Computed values

compound & case & theory & remark & ¹⁷O quadrupole coupling C_Q (eQV_zz/h) [MHz] \\
\hline
am-InGaZnO$_4$ & O atom (bonded to 1 In, 1 Ga and 1 Zn; 3.77 Å from the defect) at an O vacancy (charge 0; the missing O was bonded to 1 In, 2 Ga and 1 Zn; nearest metals In at 1.6 Å, Zn at 2.0 Å, Ga at 2.3 Å, Ga at 2.5 Å and Ga at 2.8 Å) & LAK on r²SCAN geometries & such values missed their lab check; a learned potential made the glass; the sign means little, as η is near 1 & -4.16 \\